Calculated properties

HSE06 hybrid DFT gives O-site F in amorphous In-Ga mixed oxide ([In]:[Ga] = 2:1) (at an O site originally bonded to In at 2.08 Å, In at 2.14 Å, In at 2.15 Å, In at 2.40 Å) (remark: a learned potential made the glass; not checked against measurements; one site in one model) an energy of the oxygen vacancy filling reaction with half a molecule of F₂ (defect charge 0 unfilled and +1 filled, Fermi level at the conduction band minimum, negative if favoured) of -4.79 eV and an energy of the oxygen vacancy filling reaction with half a molecule of F₂ (defect charge +2 unfilled and +1 filled, Fermi level at the conduction band minimum, negative if favoured) of -4.45 eV. HSE06 (relaxed in HSE06) gives Cl_O in a-InGaZnO₄ (at an O site originally bonded to Ga at 1.83 Å, Ga at 1.85 Å, Zn at 1.96 Å) (remark: a learned potential made the glass; not checked against measurements; one site in one model) an energy of the oxygen vacancy filling reaction with half a molecule of Cl₂ (defect charge 0 unfilled and +1 filled, Fermi level at the conduction band minimum, negative if favoured) of -1.89 eV and an energy of the oxygen vacancy filling reaction with half a molecule of Cl₂ (defect charge +2 unfilled and +1 filled, Fermi level at the conduction band minimum, negative if favoured) of -1.97 eV. r2SCAN meta-GGA predicts that F occupying the oxygen site in amorphous 10:1:1 In-Ga-Zn oxide (at an O site originally bonded to Zn at 2.03 Å, In at 2.13 Å, In at 2.16 Å, In at 2.37 Å) (remark: a learned potential made the glass; not checked against measurements; one site in one model) has an energy of the oxygen vacancy filling reaction with half a molecule of F₂ (defect charge 0 unfilled and +1 filled, Fermi level at the conduction band minimum, negative if favoured) of -4.63 eV and an energy of the oxygen vacancy filling reaction with half a molecule of F₂ (defect charge +2 unfilled and +1 filled, Fermi level at the conduction band minimum, negative if favoured) of -3.93 eV. r2SCAN meta-GGA gives F on O's site in amorphous In-Zn oxide (In:Zn = 2:1) (at an O site originally bonded to Zn at 1.89 Å, Zn at 1.98 Å, In at 2.15 Å, In at 2.18 Å) (remark: a learned potential made the glass; not checked against measurements; one site in one model) an energy of the oxygen vacancy filling reaction with half a molecule of F₂ (defect charge +2 unfilled and +1 filled, Fermi level at the conduction band minimum, negative if favoured) of -3.13 eV.